At the HSE level, a nearest-neighbor N$_\text{O}$–Y$_\text{Hf}$ pair in baddeleyite-type HfO$_2$ (charge +3, spin 1/2, on the O site with 3 Hf at a mean 2.08 Å, about C1 symmetry, nucleus: Hf with 7 O at 2.02 to 2.26 Å and 1 N at 2.58 Å, 2.58 Å from the atom with the most spin) (remark: the isotropic part lacks core polarization) shows a smallest-magnitude principal value of the ¹⁷⁷Hf hyperfine tensor of 14.3 MHz, a ¹⁷⁷Hf HFC principal value A$_{ii}$ (second largest in magnitude) of 15.3 MHz and a largest-magnitude principal value of the ¹⁷⁷Hf hyperfine tensor of 18.1 MHz. According to HSE, a nearest-neighbor Si$_\text{Hf}$–Y$_\text{Hf}$ pair in zircon-type HfSiO$_4$ (charge 0, spin 1/2, about Cs symmetry, nucleus: Hf with 8 O at 2.11 to 2.29 Å, 4.64 Å from the atom with the most spin) (remark: a lower, rearranged state exists; the isotropic part lacks core polarization) has a smallest-magnitude principal value of the ¹⁷⁷Hf hyperfine tensor of -1.20 MHz, a ¹⁷⁷Hf HFC principal value A$_{ii}$ (second largest in magnitude) of -1.23 MHz and a largest-magnitude principal value of the ¹⁷⁷Hf hyperfine tensor of -1.35 MHz. At the HSE level, a nearest-neighbor La$_\text{Zr}$–N$_\text{O}$ pair in ZrHfO$_4$ [Pc] (polar orthorhombic phase, Hf and Zr in alternate (001) planes, charge +1, spin 1/2, on the O site with 2 Hf and 2 Zr at a mean 2.19 Å, about C1 symmetry, nucleus: Hf with 7 O at 1.99 to 2.45 Å and 1 N at 2.14 Å, 2.14 Å from the atom with the most spin) (remark: the isotropic part lacks core polarization) shows a smallest-magnitude principal value of the ¹⁷⁷Hf hyperfine tensor of -16.6 MHz, a ¹⁷⁷Hf HFC principal value A$_{ii}$ (second largest in magnitude) of -17.2 MHz and a largest-magnitude principal value of the ¹⁷⁷Hf hyperfine tensor of -18.2 MHz.